First-principles data

Crystal  Method  Average atomic basin volume of molybdenum from Bader analysis [Å3]  Average atomic basin volume of sulfur from Bader analysis [Å3]
3R-MoS₂  r2SCAN+rVV10  12.4  20.9